Calculated properties

the reaction Cu(iPr-amd)* → Cu* + iPr-amd* on Al-terminated θ-CuAl2(001) precovered with 3.8 CH3 per nm² (1.83 nm² cell, iPr-amd: N,N'-diisopropylacetamidinate) was studied in rev-vdW-DF2 (remark: the surface itself rearranges; the layer rearranges into a lower form than its reference; the search may have missed a lower arrangement of the layer), where its Cu–N distance in the transition state, breaking bond equals 2.74 Å, its absolute value of the transition-state imaginary frequency, frozen slab equals 42 1/cm, its net QTAIM charge on the adsorbate in the transition state equals -1.68 e and its zero-point energy contribution to the forward activation barrier equals -0.02 eV.